| crystal | case | method | result |
|---|---|---|---|
| carbon–krypton neutral-atom pair in isolation | most stable electronic state found | scalar-relativistic r2SCAN | energy of the next electron configuration found above the lowest at 0.4 Å separation 0.10 eV; energy of the next electron configuration found above the lowest at 0.45 Å separation 0.12 eV; energy of the next electron configuration found above the lowest at 0.5 Å separation 0.02 eV; energy of the next electron configuration found above the lowest at 0.6 Å separation 0.70 eV; energy of the next electron configuration found above the lowest at 0.7 Å separation 0.82 eV; energy of the next electron configuration found above the lowest at 2.4 Å separation 1 eV |
| an isolated pair of neutral B and Sc atoms | lowest electronic state found | scalar-relativistic r2SCAN | energy of the next electron configuration found above the lowest at 0.35 Å separation 0.68 eV; energy of the next electron configuration found above the lowest at 1.4 Å separation 0.62 eV; energy of the next electron configuration found above the lowest at 1.5 Å separation 0.32 eV; energy of the next electron configuration found above the lowest at 1.6 Å separation 0.02 eV; energy of the next electron configuration found above the lowest at 1.8 Å separation 0.26 eV |
| an isolated pair of neutral Pd and Ir atoms | lowest electronic state found | scalar-relativistic r2SCAN | energy of the next electron configuration found above the lowest at 0.45 Å separation 0.35 eV; energy of the next electron configuration found above the lowest at 0.5 Å separation 0.55 eV; energy of the next electron configuration found above the lowest at 0.6 Å separation 0.42 eV; energy of the next electron configuration found above the lowest at 0.7 Å separation 0.21 eV; energy of the next electron configuration found above the lowest at 0.8 Å separation 0.61 eV; energy of the next electron configuration found above the lowest at 1.1 Å separation 0.68 eV |
| nickel–bromine neutral-atom pair in isolation | most stable electronic state found | scalar-relativistic r2SCAN | energy of the next electron configuration found above the lowest at 0.35 Å separation 0.97 eV; energy of the next electron configuration found above the lowest at 0.4 Å separation 0.52 eV; energy of the next electron configuration found above the lowest at 0.5 Å separation 0.63 eV; energy of the next electron configuration found above the lowest at 1 Å separation 0.99 eV; energy of the next electron configuration found above the lowest at 1.1 Å separation 0.22 eV; energy of the next electron configuration found above the lowest at 1.2 Å separation 0.97 eV |
| neon–manganese neutral-atom pair in isolation | most stable electronic state found | scalar-relativistic r2SCAN | energy of the next electron configuration found above the lowest at 0.6 Å separation 0.76 eV; energy of the next electron configuration found above the lowest at 0.7 Å separation 0.68 eV; energy of the next electron configuration found above the lowest at 0.8 Å separation 0.35 eV; energy of the next electron configuration found above the lowest at 0.9 Å separation 0.09 eV; energy of the next electron configuration found above the lowest at 1 Å separation 0.94 eV; energy of the next electron configuration found above the lowest at 1.2 Å separation 0.94 eV |
| carbon–manganese neutral-atom pair in isolation | most stable electronic state found | scalar-relativistic r2SCAN | energy of the next electron configuration found above the lowest at 1.1 Å separation 0.90 eV; energy of the next electron configuration found above the lowest at 1.3 Å separation 0.80 eV; energy of the next electron configuration found above the lowest at 1.4 Å separation 0.93 eV |
| phosphorus–tin neutral-atom pair in isolation | most stable electronic state found | scalar-relativistic r2SCAN | energy of the next electron configuration found above the lowest at 0.45 Å separation 0.01 eV; energy of the next electron configuration found above the lowest at 0.5 Å separation 0.98 eV; energy of the next electron configuration found above the lowest at 0.6 Å separation 0.71 eV; energy of the next electron configuration found above the lowest at 2 Å separation 0.55 eV; energy of the next electron configuration found above the lowest at 2.2 Å separation 0.03 eV |
| rubidium–rhenium neutral-atom pair in isolation | most stable electronic state found | scalar-relativistic r2SCAN | energy of the next electron configuration found above the lowest at 1.4 Å separation 0.12 eV; energy of the next electron configuration found above the lowest at 1.6 Å separation 0.07 eV; energy of the next electron configuration found above the lowest at 1.8 Å separation 0.49 eV; energy of the next electron configuration found above the lowest at 2 Å separation 0.12 eV; energy of the next electron configuration found above the lowest at 2.2 Å separation 0.33 eV; energy of the next electron configuration found above the lowest at 2.4 Å separation 0.41 eV |
| indium–lead neutral-atom pair in isolation | most stable electronic state found | scalar-relativistic r2SCAN | energy of the next electron configuration found above the lowest at 2.6 Å separation 0.93 eV |
| scandium–titanium neutral-atom pair in isolation | most stable electronic state found | scalar-relativistic r2SCAN | energy of the next electron configuration found above the lowest at 1.2 Å separation 0.08 eV; energy of the next electron configuration found above the lowest at 1.3 Å separation 0.09 eV; energy of the next electron configuration found above the lowest at 1.4 Å separation 0.22 eV; energy of the next electron configuration found above the lowest at 1.5 Å separation 0.34 eV; energy of the next electron configuration found above the lowest at 1.6 Å separation 0.27 eV; energy of the next electron configuration found above the lowest at 1.8 Å separation 0.03 eV |
| arsenic–mercury neutral-atom pair in isolation | most stable electronic state found | scalar-relativistic r2SCAN | energy of the next electron configuration found above the lowest at 2.4 Å separation 0.41 eV; energy of the next electron configuration found above the lowest at 2.6 Å separation 0.75 eV |
| sodium–cobalt neutral-atom pair in isolation | most stable electronic state found | scalar-relativistic r2SCAN | energy of the next electron configuration found above the lowest at 0.3 Å separation 0.73 eV; energy of the next electron configuration found above the lowest at 1.2 Å separation 0.28 eV; energy of the next electron configuration found above the lowest at 1.3 Å separation 0.52 eV; energy of the next electron configuration found above the lowest at 1.4 Å separation 0.91 eV; energy of the next electron configuration found above the lowest at 1.5 Å separation 0.82 eV; energy of the next electron configuration found above the lowest at 1.6 Å separation 0.65 eV |
| lutetium–gold neutral-atom pair in isolation | most stable electronic state found | scalar-relativistic r2SCAN | energy of the next electron configuration found above the lowest at 1.3 Å separation 0.17 eV; energy of the next electron configuration found above the lowest at 1.4 Å separation 0.17 eV; energy of the next electron configuration found above the lowest at 1.5 Å separation 0.28 eV; energy of the next electron configuration found above the lowest at 1.6 Å separation 0.02 eV; energy of the next electron configuration found above the lowest at 1.8 Å separation 0.53 eV; energy of the next electron configuration found above the lowest at 2 Å separation 0.91 eV |
| vanadium–manganese neutral-atom pair in isolation | most stable electronic state found | scalar-relativistic r2SCAN | energy of the next electron configuration found above the lowest at 0.2 Å separation 0.43 eV; energy of the next electron configuration found above the lowest at 0.35 Å separation 0.24 eV; energy of the next electron configuration found above the lowest at 0.4 Å separation 0.68 eV; energy of the next electron configuration found above the lowest at 0.5 Å separation 0.16 eV; energy of the next electron configuration found above the lowest at 1.2 Å separation 0.96 eV; energy of the next electron configuration found above the lowest at 1.3 Å separation 0.99 eV |
| calcium–tantalum neutral-atom pair in isolation | most stable electronic state found | scalar-relativistic r2SCAN | energy of the next electron configuration found above the lowest at 0.3 Å separation 0.94 eV; energy of the next electron configuration found above the lowest at 0.35 Å separation 0.48 eV; energy of the next electron configuration found above the lowest at 0.6 Å separation 0.50 eV; energy of the next electron configuration found above the lowest at 0.7 Å separation 0.29 eV; energy of the next electron configuration found above the lowest at 0.8 Å separation 0.69 eV; energy of the next electron configuration found above the lowest at 1 Å separation 0.59 eV |
| an isolated pair of neutral Na and Cs atoms | lowest electronic state found | scalar-relativistic r2SCAN | energy of the next electron configuration found above the lowest at 1 Å separation 0.25 eV; energy of the next electron configuration found above the lowest at 1.1 Å separation 0.40 eV; energy of the next electron configuration found above the lowest at 1.2 Å separation 0.57 eV; energy of the next electron configuration found above the lowest at 1.3 Å separation 0.71 eV; energy of the next electron configuration found above the lowest at 1.4 Å separation 0.81 eV; energy of the next electron configuration found above the lowest at 1.5 Å separation 0.85 eV |
| cobalt–ruthenium neutral-atom pair in isolation | most stable electronic state found | scalar-relativistic r2SCAN | energy of the next electron configuration found above the lowest at 1.8 Å separation 0.55 eV; energy of the next electron configuration found above the lowest at 2 Å separation 0.24 eV |
| sodium–bismuth neutral-atom pair in isolation | most stable electronic state found | scalar-relativistic r2SCAN | energy of the next electron configuration found above the lowest at 2.4 Å separation 0.45 eV; energy of the next electron configuration found above the lowest at 2.6 Å separation 0.62 eV |
| an isolated pair of neutral Co and Hf atoms | lowest electronic state found | scalar-relativistic r2SCAN | energy of the next electron configuration found above the lowest at 1.5 Å separation 0.43 eV; energy of the next electron configuration found above the lowest at 1.6 Å separation 0.61 eV; energy of the next electron configuration found above the lowest at 1.8 Å separation 0.78 eV; energy of the next electron configuration found above the lowest at 2 Å separation 0.53 eV |
| silicon–scandium neutral-atom pair in isolation | most stable electronic state found | scalar-relativistic r2SCAN | energy of the next electron configuration found above the lowest at 1.3 Å separation 0.73 eV; energy of the next electron configuration found above the lowest at 1.4 Å separation 0.95 eV; energy of the next electron configuration found above the lowest at 1.8 Å separation 0.84 eV; energy of the next electron configuration found above the lowest at 2 Å separation 0.36 eV; energy of the next electron configuration found above the lowest at 2.2 Å separation 0.14 eV |
| an isolated pair of neutral Sc and Os atoms | lowest electronic state found | scalar-relativistic r2SCAN | energy of the next electron configuration found above the lowest at 0.3 Å separation 0.37 eV; energy of the next electron configuration found above the lowest at 0.35 Å separation 0.67 eV; energy of the next electron configuration found above the lowest at 0.4 Å separation 0.81 eV; energy of the next electron configuration found above the lowest at 0.45 Å separation 0.71 eV; energy of the next electron configuration found above the lowest at 0.5 Å separation 0.26 eV; energy of the next electron configuration found above the lowest at 0.6 Å separation 0.29 eV |
| rubidium–xenon neutral-atom pair in isolation | most stable electronic state found | scalar-relativistic r2SCAN | energy of the next electron configuration found above the lowest at 0.35 Å separation 0.19 eV; energy of the next electron configuration found above the lowest at 0.4 Å separation 0.15 eV; energy of the next electron configuration found above the lowest at 0.45 Å separation 0.01 eV; energy of the next electron configuration found above the lowest at 0.5 Å separation 0.21 eV; energy of the next electron configuration found above the lowest at 0.6 Å separation 0.21 eV; energy of the next electron configuration found above the lowest at 1 Å separation 0.58 eV |
| isolated system of two neutral molybdenum atoms | most stable electronic state found | scalar-relativistic r2SCAN | energy of the next electron configuration found above the lowest at 0.3 Å separation 0.20 eV; energy of the next electron configuration found above the lowest at 0.35 Å separation 0.91 eV; energy of the next electron configuration found above the lowest at 0.4 Å separation 0.33 eV; energy of the next electron configuration found above the lowest at 0.45 Å separation 0.47 eV; energy of the next electron configuration found above the lowest at 0.5 Å separation 0.11 eV; energy of the next electron configuration found above the lowest at 0.6 Å separation 0.22 eV |
| lithium–iron neutral-atom pair in isolation | most stable electronic state found | scalar-relativistic r2SCAN | energy of the next electron configuration found above the lowest at 1.2 Å separation 0.79 eV; energy of the next electron configuration found above the lowest at 1.4 Å separation 0.84 eV; energy of the next electron configuration found above the lowest at 1.5 Å separation 0.67 eV; energy of the next electron configuration found above the lowest at 1.6 Å separation 0.52 eV; energy of the next electron configuration found above the lowest at 1.8 Å separation 0.32 eV; energy of the next electron configuration found above the lowest at 2 Å separation 0.19 eV |